Calculated properties

WC run on In3GaSb2As2 in Amm2 finished: In3GaAs4–In3GaSb4 mixing energy (Amm2 endmembers as reference) = 2.632 meV atom⁻¹